Simulation summary

L12 Pt3Ni (Pm-3m), +4.5% shear strain between [110] and [001]
functional: optB88-vdW
density of states within about 0.2 eV of the Fermi energy: 1.656 states/eV per atom
mean Fermi velocity ⟨v$_{F}$⟩: 2.784 10⁵ m/s
spin polarisation near the Fermi level: -42.40 %
maximum site-projected spin moment: 0.707 μ_B
shear stress σ$_{s}$: 4.288 GPa

normal spinel MgAl$_{2}$O$_{4}$
functional: LDA (VWN)
calculated band-gap energy: 5.3 eV